Simulation summary

formula & space group & case & theory & remark & result \\
\hline
cubic CoHfRuZr & F4̄3m & - & HSE06 & doubtful: it includes the strain energy of another functional's geometry & formation energy -0.74 eV/atom \\
tetragonal Al₂Ir₄MgZn & I4/mmm & - & HSE06 & doubtful: it includes the strain energy of another functional's geometry & formation energy -0.82 eV/atom \\
PdRhNi2AsP & P4mm & - & PET-OMat-S (machine-learned potential) & - & volume 13.2 Å³/atom \\
Ir2Rh & Immm & - & r²SCAN & - & lattice constant a 2.709 Å; lattice constant b 3.829 Å; lattice constant c 8.109 Å \\
SrAu3Ge & C2/m & neutral Ge vacancy, 30-atom cell & PBEsol & - & density of states within about 0.4 eV of the Fermi level 0.367 states/eV per atom \\
orthorhombic Sn₂Ta (100) surface & Fddd & 7.0 Å film & PBEsol & - & calculated band gap 0.00 eV \\
triclinic I₂NbSSe & P1̄ & - & optB88-vdW & doubtful: it includes the strain energy of another functional's geometry & formation energy -0.84 eV/atom \\
tetragonal InNSc₂Y & P4/mmm & neutral Y-on-Sc antisite defect (Y(Sc)), 30-atom cell, from the pure elements & vdW-DF3-opt2 & doubtful: it includes the strain energy of another functional's geometry & formation energy 0.21 eV \\
orthorhombic Ga₂O₄V & Imma & neutral vacancy on the O sublattice (v(O)) (next to 2 Ga and 2 V), 28-atom cell, from the pure elements & HSE06 & doubtful: it includes the strain energy of another functional's geometry & formation energy 4.52 eV \\
tetragonal MnNi₂Sc₃ & P4/mmm & - & PBEsol & - & elastic constant C13 77.82 GPa; elastic constant C33 135.3 GPa; elastic constant C44 56.64 GPa; largest spin moment on one atom 1.977 μB; Poisson's ratio (Hill average) 0.295; longitudinal speed of sound in a polycrystal 5.537 km/s \\
tetragonal AlGeY & I4/mmm & substitutional La on the Y site (La(Y)), 1 in 10 & r²SCAN & - & density of states within about 0.4 eV of the Fermi level 0.404 states/eV per atom \\
tetragonal BaSi₂Zn₂ (100) surface & I4/mmm & 4.4 Å film & r²SCAN & - & calculated band gap 0.00 eV \\
tetragonal AgNi₂Sc & P4/mmm & - & rev-vdW-DF2 & doubtful: it includes the strain energy of another functional's geometry & formation energy -0.31 eV/atom \\
D88 Si₃Ti₅ & - & - & HSEsol & - & density of states within about 0.4 eV of the Fermi level 0.404 states/eV per atom \\
triclinic B₃KO₆Zn & P1̄ & substitutional Bi on the Zn site (Bi(Zn)), 1 in 4 & DD-RSH-CAM & doubtful: differences from other cells or methods may come from unequal k-meshes, smearings or other settings & largest spin moment on one atom 0.465 μB \\
hexagonal Ta₃Te₄ (0001) surface & P6₃/m & 8.9 Å film & HSE06 & - & calculated band gap 0.00 eV \\
YRhH6 & R-3m & Sr substituting for Y, 1 in 8 & r²SCAN & - & lattice constant a 4.450 Å; lattice constant c 11.70 Å; mean distance from the doped site to its 12 nearest neighbours 2.551 Å; change in volume per atom 1.755 % \\
trigonal Co₂Hf₃Zn₃ & P31m & neutral N at an interstitial site (Nᵢ), 24-atom cell, from the pure elements & r²SCAN & doubtful & formation energy -0.79 eV \\
Y6Ga2Al & P-62m & - & PBEsol & - & formation energy -0.37 eV/atom \\
tetragonal Ba₂CuO₄ & I4/mmm & - & WC & - & formation energy -1.91 eV/atom \\
orthorhombic AuLa (001) surface & Pnma & 8.9 Å film & r²SCAN & - & mean distance to the nearest neighbour 3.027 Å; distance between the film's outermost nuclei 7.573 Å; shortest distance between two atoms 2.965 Å \\
monoclinic Mo₂Re₂S₇Se & Pm & - & rVV10 & - & density of states within about 0.4 eV of the Fermi level 0.451 states/eV per atom \\
tetragonal Ag₂CuS₄Ti & I4̄2m & substitutional Cr on the Ti site (Cr(Ti)), 1 in 4 & r²SCAN & - & lattice constant a 5.398 Å; lattice constant c 11.46 Å; mean distance from the doped site to its 4 nearest neighbours 2.118 Å; change in volume per atom -1.394 % \\
orthorhombic Ag₄LiPdPt₁₀ & Cmmm & - & r²SCAN & - & mean distance from Li to its 12 nearest neighbours 2.739 Å \\